compound & symmetry & system & method & remark & DOS within ~0.4 eV of E_F [states/eV per atom] \\
\hline
Al6CuPt3 & P3m1 & neutral B interstitial, 40-atom supercell & r2SCAN+SOC & - & 0.175 \\
Y2IrSi2 & C2/m & Rh substituting for Ir, 1 in 6 & HSE12 & - & 0.421 \\
AlLa2Ge2 & P4/mbm & - & HISS & - & 0.390 \\
CuAgSrGe2 & I-4m2 & - & r2SCAN & - & 0.316 \\
SrRhAs & P63/mmc & La substituting for Sr, 1 in 8 & HSE06 & - & 0.615 \\
In5Sn & R32 & neutral Sn vacancy, 24-atom cell & OFR2 & doubtful & 0.540 \\
GaTi8C4 & I4/m & - & PBEsol & - & 0.603 \\
CuPd8La3 & Cm & - & r2SCAN-L & - & 0.429 \\